First-principles data

Q: What does transition-state theory on RPBE with PBEsol's prefactor give for a single Mo adatom on Cu(111) with Co in a quarter of its top layer (remark: not checked against measurements; functionals disagree on its spin; the added element's arrangement is assumed; the prefactor is assumed, and may be tenfold off)?
A: The single-path rate of place exchange between adatom and surface atom at 25 °C is 0.00028 s⁻¹, the single-path rate of place exchange between adatom and surface atom at 100 °C is 0.47 s⁻¹, the single-path rate of place exchange between adatom and surface atom at 250 °C is 2300 s⁻¹ and the single-path rate of place exchange between adatom and surface atom at 400 °C is 250000 s⁻¹.

Q: What does transition-state theory on r²SCAN+rVV10 with PBEsol's prefactor give for a single Ru adatom on the Ir(110) surface (remark: this method missed its lab check on barriers; functionals disagree on its spin; the slab's magnetism may be an artefact; the prefactor is assumed, and may be tenfold off)?
A: The single-path rate of place exchange between adatom and surface atom at 25 °C is 9.4e-08 s⁻¹, the single-path rate of place exchange between adatom and surface atom at 100 °C is 0.00064 s⁻¹, the single-path rate of place exchange between adatom and surface atom at 250 °C is 15 s⁻¹ and the single-path rate of place exchange between adatom and surface atom at 400 °C is 4000 s⁻¹.

Task: estimate the transition-state theory on PBEsol with r²SCAN+rVV10's prefactor result for a single Ga adatom on the Pt(100) surface (remark: the same calculation in r2SCAN+rVV10 missed its lab check on barriers; the prefactor is assumed, and may be tenfold off).
Answer: single-path rate of place exchange between adatom and surface atom at 25 °C 8.3 s⁻¹, single-path rate of place exchange between adatom and surface atom at 100 °C 2000 s⁻¹, single-path rate of place exchange between adatom and surface atom at 250 °C 1.1e+06 s⁻¹ and single-path rate of place exchange between adatom and surface atom at 400 °C 3.4e+07 s⁻¹

Task: estimate the transition-state theory on PBEsol with r²SCAN+rVV10's prefactor result for a single V adatom on the W(100) surface (remark: the same calculation in r2SCAN+rVV10 missed its lab check on barriers; the prefactor is assumed, and may be tenfold off).
Answer: single-path rate of place exchange between adatom and surface atom at 25 °C 3.6e-22 s⁻¹, single-path rate of place exchange between adatom and surface atom at 100 °C 2.9e-15 s⁻¹, single-path rate of place exchange between adatom and surface atom at 250 °C 2.1e-07 s⁻¹ and single-path rate of place exchange between adatom and surface atom at 400 °C 0.0049 s⁻¹